With optB88-vdW//r2SCAN+rVV10, we obtain for the reaction MoO2Cl2 → MoO2Cl2* (between the inhibitors) at a full inhibitor layer of butanethiol (bound by BuSH → C4H9S* + ½ H2; 5.7 per nm²), less one molecule per cell, on bare ruthenium(0001) (lateral cell area: 1.57 nm²) (remark: not checked against measurements) an E(adsorbed products) − E(separated reactants) of -2.62 eV.